ordered MoTe1.4Se0.6 (Cm, no. 8); r2SCAN+rVV10; net magnetic moment μ 0.00 μB per atom
Br3CuRb (Pbcn, no. 60); r2SCAN+rVV10; V/N 28.9 A^3/atom
HfLa3Sb5 (P63/mcm, no. 193); PBEsol, harmonic; softest optical mode frequency at q = 0 in GGA-PBEsol (negative if unstable) 41 cm⁻¹; GGA-PBEsol frequency of the top Gamma-point phonon excluding the LO shift 173 cm⁻¹; min ω_ph(q) over cell-doubling q (PBEsol, < 0 if imaginary) 37 cm⁻¹; PBEsol minimum phonon frequency ω_min (negative if imaginary, otherwise set to 0) 0 cm⁻¹; PBEsol highest phonon frequency ω_max 173 cm⁻¹; average phonon frequency (PBEsol) 109 cm⁻¹
RbCa2InI6 (P21/m); r2SCAN+rVV10; V/N 40.0 A^3/atom